Formula, Space group, Functional, Bulk modulus [GPa]
BaMgPdGa2, Imm2, DFT (r2SCAN), 56
NiO2Zn, "R-3m, #166", r2SCAN+U, 202
CdK6Te4, "P63mc, #186", r2SCAN+rVV10, 16
FeNi3, Imm2, DFT (r2SCAN), 206
AlBa2LaS5, "Cmc21, #36", r2SCAN+rVV10, 44
BaFMnP, "P4/nmm, #129", DFT (r2SCAN), 57
AsPY2, "P4/mmm, #123", DFT (r2SCAN), 86
Al4CuNi3Y2, "P-4m2, #115", DFT (r2SCAN), 112
LaHTe, P-6m2, DFT (r2SCAN), 64
Mg2Pt6B, P4/mmm, DFT (r2SCAN), 197
Mg3Ni, "P42/mnm, #136", DFT (r2SCAN), 55
Ba2Mn2S5, "C2/m, #12", DFT (r2SCAN), 48